Computed values

gaseous C20H40Cl2N4Si2 (SMILES CC(C)(C)N1C=CN(C(C)(C)C)[Si]1(Cl)[Si]1(Cl)N(C(C)(C)C)C=CN1C(C)(C)C), from the crystal with space group P21/c, 4 formula units per primitive cell
functional: rev-vdW-DF2
permanent electric dipole moment (μ): 1.48 D
average silicon–chlorine bond length: 2.134 Å
average silicon–nitrogen bond length: 1.746 Å
mean Si-Si bond length: 2.385 Å

amorphous In-Ga mixed oxide with a molar In-to-Ga ratio of 1:1, O atom (bonded to 4 In; 2.88 Å from the defect) at an O vacancy holding one H (charge +1; as H on metal; the missing O was bonded to 3 In and 1 Ga; nearest metals Ga at 1.8 Å, In at 2.3 Å, In at 2.4 Å, Ga at 3.2 Å and In at 3.3 Å)
functional: r2SCAN meta-GGA
remark: such values missed their lab check; a learned potential made the glass
¹⁷O QCC (C_Q): 2.85 MHz
ηQ: 0.77

Si–H bond-breaking reaction of the model silicon cluster SiH(SiH3)2-H with OH⁻ in water, 1 further explicit water, etchant at 1 mol/L, associative path
functional: PBE0-D3(BJ)/SMD//B3LYP-D4
remark: this method missed its lab check; with so few waters the separated reactants lie too high, so the etchant seems too reactive
maximum Gibbs energy rise from the reactants or any minimum to a later transition state at 25 °C: 41.3 kJ/mol
log10 of the per-bond transition state theory rate in s⁻¹ at 25 °C in 1 M etchant: 5.6

pristine Ru(0001), reaction Hf(NEtMe)4 → Hf(NEtMe)3* + NEtMe* (Hf(NEtMe)4 = tetrakis(ethylmethylamido)hafnium) at a full inhibitor layer of ethanol (bound by EtOH → C2H5O* + ½ H2; 5.7 per nm²), surface cell area 1.57 nm²
functional: optB88-vdW//r2SCAN+rVV10
remark: not checked against measurements; an unconfirmed saddle; the inhibitors move aside, over an unknown barrier
transition-state level, with the zero of energy at the separated reactants: 1.54 eV
reaction barrier from the adsorbed state: 2.47 eV
change in transition-state energy on inhibition, inhibited minus uninhibited, most favourable site on each surface: 3.85 eV

the gas-phase dissociation Rh(C2H4)(CO)⁺ → Rh(C2H4)⁺ + CO
functional: ωB97M-V//ωB97X-D3(BJ)
remark: not checked against measurements; a ground state's spin is unsure
ΔE of dissociation at 0 K: 1.31 eV

oxygen vacancy near the a-Al2O3/a-In3GaZn2O8 interface, 0.4 Å into the amorphous Al2O3 from interface 2, total charge +2, reaction: H in the O vacancy + H on a nearby anion → the vacancy + H2
functional: HISS
remark: one path at one site in one model; not checked against measurements
forward activation energy: 0.84 eV
reverse energy barrier: 0.39 eV
reaction energy, ΔE: 0.45 eV

gas-phase reaction LuEt3 → LuEt2 + Et
functional: ωB97M(2)//PBE0-D3(BJ)
remark: not checked against measurements
reaction enthalpy for bond cleavage at 298 K: 269.2 kJ/mol

Hf-doped In2O3 (Ia-3, 9.5×10²⁰ cm⁻³, 3.12% of In sites substituted), periodic neutral impurity centers of point group 2, first coordination shell of 6 O, pristine r2SCAN lattice vectors, non-SOC calculation
functional: LAK on r2SCAN geometries
remark: not checked against measurements; another form is close in energy, and other methods may prefer it
zone-folding-corrected Fermi velocity ratio vF(doped)/vF(undoped band): 0.98
spectral weight of the unfolded band at the Fermi surface: 98 %
Hf-projected weight of the band at EF: 0.6 %
host band weight on the substitution site before doping (at the Fermi surface): 1.7 %

an isolated pair of neutral Cl and Cr atoms, lowest electronic state found, classical scattering by the repulsive part of the potential, by centre-of-mass energy
functional: scalar-relativistic r2SCAN
remark: not checked against measurements
diffusion cross-section Q⁽¹⁾ at E = 100 eV: 3.15 Å²
diffusion cross-section Q⁽¹⁾ at E = 300 eV: 1.86 Å²
diffusion cross-section Q⁽¹⁾ at E = 1000 eV: 0.921 Å²
diffusion cross-section Q⁽¹⁾ at E = 3000 eV: 0.421 Å²

molybdenum (Mo) (Im-3m, cubic), Nb solute substituting for Mo at the edge dislocation with Burgers vector 1/2⟨111⟩, b = 1/2⟨111⟩, line direction ⟨112⟩, slip plane (110), defect spacing of 7.7 Å along the line
functional: DFT (PBEsol)
dNN(Nb) at the dislocation core: 2.69 Å
Löwdin charge on Nb at the dislocation core: 0.10 e
distance of the lowest-energy site from the dislocation core centre: 1.7 Å
percentage excess in Voronoi volume at its preferred site in the pristine core: 15.5 %

amorphous InGaZnO4 (cooled at 270 K/ps), O atom (bonded to 1 In and 3 Zn; 3.54 Å from the defect) at interstitial H (charge +1; as a hydroxyl; nearest metals Zn at 2.5 Å, Zn at 2.5 Å, In at 2.7 Å, Ga at 3.0 Å and Ga at 3.0 Å)
functional: r2SCAN meta-GGA
remark: not checked against measurements; a learned potential made the glass; without the cell's charged background, about 0.2 eV higher per unit of positive charge; with the core hole its sign may differ
initial-state oxygen 1s core-electron binding energy minus its mean value in the film without defects: 0.39 eV
initial-state O 1s core-level binding energy shift relative to the same atom in the defect-free structure: 0.26 eV

TiN(111), with a full layer of O in the places of the next N, after adsorbing 6.5 F per nm², 0.93 nm² cell
functional: r2SCAN+rVV10
remark: a rebuilt layer, which a real surface needn't reach
work function: 6.35 eV
work function change relative to the unmodified surface: 0.72 eV